Simulation summary

| formula | symmetry | case | functional | mean outward relaxation of the nearest neighbours around the defect [angstrom] | largest displacement magnitude among host-lattice atoms [angstrom] |
|---|---|---|---|---|---|
| orthorhombic ordered In₀.₅Al₀.₅P₀.₂₅As₀.₇₅ | Amm2, no. 38 | neutral V_As center (site 1 of 2), 32 atoms/cell | DFT-r2SCAN | -0.126 | 0.535 |
| tetragonal ordered CaZn₂In₀.₅Ga₁.₅ | P4̄m2, no. 115 | neutral V_Zn center (site 3 of 3), 30 atoms/cell | DFT-r2SCAN | -0.101 | 0.335 |